First-principles data

hollandite BaRu₆O₁₂ (space group P4/n), neutral ruthenium vacancy defect, site 8g at 0.08 0.6 0.25, Ru-rich / r2SCAN / formation energy 1.88 eV
SrAl4 (space group I4/mmm), neutral Sr vacancy, Sr-rich / r2SCAN / formation energy 2.80 eV
monoclinic SrIrO₃, neutral oxygen vacancy defect, site 8f at 0.23 0.26 0.26, O-rich / r2SCAN / formation energy 2.80 eV
pyrite-type manganese disulfide, neutral manganese vacancy defect, Mn-rich / r2SCAN / formation energy 2.55 eV
triclinic Na₂Ba₂UO₂S₄ (space group P1̄), neutral sodium vacancy defect, Na-rich / r2SCAN / formation energy 3.64 eV
V4SiC2 (space group Cmcm), neutral Si vacancy, Si-rich / r2SCAN / formation energy 1.99 eV
rhombohedral LaAl₃(BO₃)₄ (space group R32), neutral boron vacancy defect, site 9e at 0.44 0 0.5, B-rich / r2SCAN / formation energy 9.31 eV
hexagonal Mn₃Al₁₀ (space group P6₃/mmc), neutral manganese vacancy defect, Mn-rich / r2SCAN / formation energy 1.43 eV
Ga8As7N (space group F-43m), neutral Ga vacancy, site 16e at 0.61 0.61 0.61, Ga-rich / r2SCAN / formation energy 2.80 eV
hexagonal Ca₅Ir₃O₁₂ (space group P6̄2m), neutral oxygen vacancy defect, site 3f at 0.8 0 0, O-rich / r2SCAN / formation energy 3.52 eV
monoclinic ordered SrTe₀.₇₅S₀.₂₅ (space group P2/c), neutral sulfur vacancy defect, S-rich / r²SCAN+rVV10 / formation energy 5.28 eV
tetragonal AgMn₂InTe₄ (space group I4̄2m), neutral silver vacancy defect, Ag-rich / r²SCAN+rVV10 / formation energy 0.97 eV
B2 MnNi (space group Pm3̄m), neutral nickel vacancy defect, Ni-rich / r2SCAN / formation energy 1.10 eV
tetragonal Bi₂OS₂ (space group P4/nmm), neutral sulfur vacancy defect, site 2c at 0.25 0.25 0.39, S-rich / r²SCAN+rVV10 / formation energy 1.97 eV
triclinic K₆CuSi₂O₈ (space group P1̄), neutral oxygen vacancy defect, site 2i at 0.25 0.73 0.99, O-rich / r2SCAN / formation energy 4.97 eV
orthorhombic C₃H₅NO₂SZn (space group P2₁2₁2₁), neutral carbon vacancy defect, site 4a at 0.16 0.74 0.85, C-rich / r²SCAN+rVV10 / formation energy 0.24 eV
orthorhombic SrPtIn (space group Pnma), neutral indium vacancy defect, In-rich / r2SCAN / formation energy 1.66 eV
orthorhombic lanthanum tantalate, neutral oxygen vacancy defect, site 4a at 0 0.09 0.58, O-rich / r2SCAN / formation energy 6.47 eV
cubic Zr₆Rh₇Al₁₆ (space group Fm3̄m), neutral aluminum vacancy defect, site 32f at 0.34 0.34 0.34, Al-rich / r2SCAN / formation energy 2.54 eV
rhombohedral PtSe₂ (platinum diselenide) (space group R3̄m), neutral selenium vacancy defect, site 6c at 0 0 0.21, Se-rich / r²SCAN+rVV10 / formation energy 2.15 eV
chalcopyrite MgSiP2 (space group I-42d), neutral Si vacancy, Si-rich / r2SCAN (remark: ends as P on Si's site beside a vacancy of P) / formation energy 3.10 eV
HgGa4As4Se (space group R3m), neutral Ga vacancy, site 3a at 0 0 0.59, Ga-rich / r²SCAN+rVV10 (remark: ends as Se on Ga's site beside a vacancy of Se) / formation energy 2.92 eV
monazite neodymium phosphate, neutral neodymium vacancy defect, Nd-rich / r2SCAN / formation energy 16.55 eV
hexagonal Mo₂Ga₂C (space group P6₃/mmc), neutral carbon vacancy defect, C-rich / r2SCAN / formation energy 0.98 eV
orthorhombic RuSb (space group Pnma), neutral ruthenium vacancy defect, Ru-rich / r2SCAN / formation energy -0.18 eV
cubic ordered ZnTe₀.₇₅Se₀.₂₅ (space group P4̄3m), neutral tellurium vacancy defect, Te-rich / r²SCAN+rVV10 / formation energy 3.40 eV
triclinic BiZn₂VO₆ (space group P1̄), neutral bismuth vacancy defect, Bi-rich / r2SCAN / formation energy 6.25 eV
B1 calcium oxide, neutral oxygen vacancy defect, O-rich / r2SCAN / formation energy 7.31 eV
cubic MnSc₂Se₄ (space group Fd3̄m), neutral selenium vacancy defect, Se-rich / r2SCAN / formation energy 3.88 eV
LuMn4Al8 (space group I4/mmm), neutral Mn vacancy, Mn-rich / r2SCAN / formation energy 1.87 eV
orthorhombic Sr₂Ta₂O₇ (strontium pyrotantalate) (space group Cmc2₁), neutral strontium vacancy defect, site 4a at 0 0.05 0, Sr-rich / r2SCAN / formation energy 9.79 eV
tetragonal EuSnP (space group P4/nmm), neutral europium vacancy defect, Eu-rich / r²SCAN+rVV10 / formation energy 4.51 eV